Simulation summary

crystal & method & theoretical lowest direct bandgap [eV] & theoretical E$_{g}$^SOC [eV] & theoretical smallest same-k valence-to-conduction gap with SOC [eV] & expt. \\
\hline
stibiocolumbite (NbSbO$_{4}$) & HSE & 3.82 & 3.71 & 3.81 & band gap 3.1 eV (powder) \\